bare Ru(0001), reaction Ru(acac)2(CO)2 → Ru(acac)2(CO)* + CO* (Ru(acac)2(CO)2 = bis(acetylacetonato)dicarbonylruthenium) at a full inhibitor layer of (dimethylamino)trimethylsilane (bound by SiMe3(NMe2) → SiC5H14N* + ½ H2; 1.9 per nm²), less one molecule per cell,, 1.57 nm² cell; rev-vdW-DF2//r2SCAN+rVV10 (remark: not checked against measurements; the inhibitors move aside, over an unknown barrier); reaction energy before product desorption, relative to the separated reactants -2.82 eV
gaseous InOBr⁺, doublet, rearranged, cation of: bromooxoindium; ωB97X-D3(BJ); distance between In and O 2.438 Å; distance between In and Br 4.126 Å; angle between the In–Br and In–O bonds 1 degrees
α-cristobalite SiO2(101) surface with 4.9 single silanols/nm², etch step (*O)2SiF2 + HBr(g) → (*O)SiBrF2 + *OH (HBr breaking the Si-O back bond; once the site has reacted with 1 HF), supercell cross-section 1.63 nm²; RPBE//r2SCAN+rVV10 (remark: r2SCAN+rVV10 missed its lab check on barriers); barrier height ΔE‡ above the adsorbed pre-reaction complex 1.53 eV; TS energy relative to isolated reactants 1.48 eV; reverse activation barrier 0.73 eV
t-ZrO2 (space group P42/nmc) co-doped with 3.12% Al and 3.12% Gd on cation sites plus 1.56% compensating V_O per O site, relaxed lattice parameters and positions (zero stress), one Zr30AlGdO63 SQS, no configurational averaging; DFT (LDA) (remark: not checked against measurements); one third of the trace of the optical dielectric tensor 5.48
the gas-phase dissociative ionization e⁻ + Hf(NEtMe)3 → Hf(NEtMe)2⁺ (rearranged) + NEtMe + 2 e⁻; PBE0-D3(BJ)//ωB97X-D3(BJ) (remark: not checked against measurements); 0 K thermochemical threshold energy 8.96 eV
tetragonal Hf0.5Zr0.5O2:Si (P42/nmc, Si at 6.25% of cations), lattice-matched to the polar phase's (111) plane under -3% biaxial strain, own minimum-energy orientation, cation disorder from a single Hf15Zr15Si2O64 SQS; r2SCAN+rVV10 (remark: the tetragonal cell is distorted, and is tetragonal only on average); effective coordination number of Si 4.0; average length of bonds to Si 1.667 Å; effective coordination number of Hf 6.3; average length of bonds to Hf 2.111 Å; effective coordination number of Zr 6.7; average length of bonds to Zr 2.140 Å
short-circuited TaC(111)/Pca2_1-Hf0.5Zr0.5O2(001)/TaC(111) heterostructure with each electrode terminated by its Ta plane, film thickness 8 cation planes, ordered cation arrangement, misfit strain taken up by rock-salt TaC, sharp interfaces, no domain walls, P measured from cubic fluorite; PBEsol with a finer k-mesh on r2SCAN+rVV10 geometries (remark: the same calculation in HSE06 missed its lab check); electron injection barrier at the electrode from which the polarization points away 0.90 eV; electron barrier Φe at the interface with positive bound polarization charge 1.43 eV; EF − EV at the interface that the polarisation points away from 3.16 eV; hole Schottky barrier height with polarization pointing toward the interface 2.63 eV
the gas-phase dissociation TiCl3(NMe2)⁻ → TiCl3⁻ + NMe2; ωB97M-V//ωB97X-D3(BJ) (remark: not checked against measurements); reaction energy for dissociation at 0 K 3.05 eV
gaseous MoOCl2, name: dichlorooxomolybdenum; CCSD(T)//ωB97X-D3(BJ) (remark: not checked against measurements); IE_v 9.41 eV; IE_ad 9.20 eV; vertical electron affinity (VEA) 2.01 eV; EA_adiab 2.15 eV; VDE of the anion 2.19 eV
bare Rh(111), C atom (bonded to 3 H and O) of intact adsorbed SiMe3(OMe), coverage 1.01 per nm²; r2SCAN ΔSCF on r2SCAN+rVV10 geometries (remark: not checked against measurements); core-level C 1s binding-energy shift (relative to C bonded to 3 H and O in gaseous SiMe3(OMe), after adding the adsorbate-free surface's work function) -1.02 eV; initial-state part of the C 1s shift (relative to C bonded to 3 H and O in gaseous SiMe3(OMe), after adding the adsorbate-free surface's work function) 1.51 eV; final-state (screening) part of the C 1s shift (relative to C bonded to 3 H and O in gaseous SiMe3(OMe), after adding the adsorbate-free surface's work function) -2.53 eV
gaseous TeH(iPr), name: hydrido(isopropyl)tellurium; ωB97M-V//ωB97X-D3(BJ); tellurium 5p content of the orbital vacated by vertical electron removal 97 %; RMS radius of the orbital vacated by vertical ionization 1.6 Å
reaction Ti(C6H6)2* → Ti(C6H6)* + C6H6* on Si-terminated C54-TiSi2(111) precovered with 17.6 Si per nm², cell cross-section 1.82 nm^2; optB88-vdW//rev-vdW-DF2 (remark: the same calculation in rev-vdW-DF2 missed its lab check on clean surfaces' barriers; the layer is metastable; DFT didn't follow the whole path); forward activation barrier from the adsorbed reactant 0.88 eV; transition-state energy referenced to the vapour-phase reactant -0.53 eV
gaseous Ge(NHMe)4, name: tetrakis(methylamino)germane; r2SCAN-D4//ωB97X-D3(BJ) (remark: not checked against measurements); IE_v 7.37 eV; IE_ad 7.34 eV
Al(C2H5)F adsorbed on Al/Rh-terminated RhAl(110); rev-vdW-DF2; Al-F bond length of the adsorbed species 1.83 Å
wurtzite Al0.75Sc0.25N doped with Zn on 12.5% of cation sites and charge-compensated by vacancies on 4.17% of the N sites, zero pressure, single Al30Sc12Zn6N46 SQS realization, lowest switching path found with all atoms free to move independently, 48 f.u.; DFT (PBEsol) (remark: not checked against measurements); polarization switching barrier 51.2 meV per formula unit
CsGa7 (R-3m), r2SCAN lattice parameters and atomic positions; hybrid DFT (HSE06); ballistic conductance per unit area across the (0001) plane 0.0575 ×10¹⁵ S/m²; ballistic conductance per unit area across the (10-10) plane 0.179 ×10¹⁵ S/m²; ballistic conductance per unit area across the (11-20) plane 0.179 ×10¹⁵ S/m²; ballistic conductance per unit area across the (10-11) plane 0.175 ×10¹⁵ S/m²
amorphous TiO2 with 4.1 OH/nm², reaction O-H* + MoO2Cl2 → O-MoOCl2(OH)*, simulation cell cross-section 1.46 nm²; r2SCAN+rVV10 (remark: one patch of a glass that a learned potential made); qB(reacting H, TS) from Bader charge analysis 0.63 e; qB(reacting Mo, TS) from Bader charge analysis 2.57 e
V2AlC (P6_3/mmc), Cu_i migration; DFT (r2SCAN) (remark: not checked against measurements); migration energy in the (001) plane 0.75 eV; Em (3D), upper bound 7.07 eV; transition-state solution energy of Cu, highest saddle, vs. elemental bulk Cu 2.84 eV
a-InGaO (In:Ga = 3:1), O atom (bonded to 4 In at 2.09 to 2.33 Å), undefected host, quenched structure no. 2; r2SCAN with semicore states (remark: such values missed their lab check; a learned potential made the glass); nuclear quadrupole coupling constant C_Q of ¹⁷O 3.52 MHz
H_i defect in amorphous In-Ga-Zn oxide, cation ratio In:Ga:Zn = 2:3:1, independent structural model 3 with 174 atoms; DD-PBE0 (remark: a learned potential made the glass; the activation energy is too high, to judge by measurements); long-range Em from the lowest-energy site in the +1 charge state 1.31 eV
the reaction Ir(acac)(CO)2(g) → Ir(s) + 3/2 C2H2(g) + 4 CO(g) + 2 H2(g), acac: acetylacetonate; ωB97M-V with measured sublimation enthalpies (remark: this method missed its lab check); ΔH_rxn(298 K) 5.99 eV
the reactant complex of the gas-phase reaction MoO2Br2 + SiF(OSiH3)3 → MoO2BrF + SiBr(OSiH3)3, singlet; second reactant: a molecular model of a fluoride; surface modeled: silica; ωB97X-D3(BJ); Si–Br separation for the bond created by the reaction 4.14 Å; Si-Br Mayer bond order (bond formed by the reaction) 0.00
β-Si3N4(0001) slab terminated by 6.0 NH2 and 6.0 NH per square nanometer of surface, C atom (in C2H4O; bonded to H, O and C, and to N of the surface) of reacted MeCHO (turned into C2H6NO (with NH2 from the slab, on Si)), adsorbed at an areal density of 0.67/nm²; HSE06 ΔSCF on r2SCAN+rVV10 geometries (remark: not checked against measurements; other products may be lower); core-level C 1s binding-energy shift (relative to C bonded to H, O and C in gaseous MeCHO) -2.99 eV
the gas-phase reaction MgBr → Mg + Br; a collision-limit estimate on PBE0-D3(BJ) (remark: not checked against measurements); upper bound on log10(k∞/s⁻¹) at 200 °C -15.4; upper bound on log10(k∞/s⁻¹) at 300 °C -10.3; upper bound on log10(k∞/s⁻¹) at 400 °C -6.7